Simulation summary

1. Tl2TaCl2Br4 (C2/m): DFT (r2SCAN) average distance from the Ta site to its 6 nearest neighbors 2.507 Å
2. SnC (P63mc, hexagonal), [11-20] axis strained uniaxially by -1.6%: DFT (r2SCAN) mean transverse normal strain 0.323 %